Computed values

Calculations on the transition state of the gas-phase ligand exchange Ti(CH3)Cl3 + SiH2Cl2 → TiHCl3 + SiHCl2CH3 (singlet path) with ωB97X-D3(BJ) yield a Ti···C separation in the bond undergoing cleavage of 2.30 angstrom, a bond order (Mayer) of the Ti–C bond undergoing cleavage of 0.57, a Si···H separation in the bond undergoing cleavage of 1.57 angstrom, a bond order (Mayer) of the Si–H bond undergoing cleavage of 0.55, a length of the developing titanium–hydrogen bond of 1.83 angstrom and a Mayer bond order of the developing titanium–hydrogen bond of 0.36.